C solute atom at the [11̄0]-axis Σ3 symmetric tilt CSL boundary on the (112) plane of bcc Mo, solute concentration at the boundary of 1 atom/0.73 nm²
functional: RPBE
remark: the same calculation in r2SCAN missed its lab check
lowest segregation energy, referenced to an interstitial site in bulk Mo (negative values favour segregation): -1.23 eV